At the HISS level, InGeSb2 in R-3m, No. 166 (constrained to the InSnSb2 lattice) shows a calculated band gap of 0.00 eV.
According to DFT-PBEsol, Sc4SnO8 in C2/m, No. 12 has a lowest optical phonon at the zone centre (negative if imaginary) of 96.22 cm⁻¹, a mean electronic relative permittivity of 4.383 and a long-wavelength refractive index (mean over directions) of 2.094.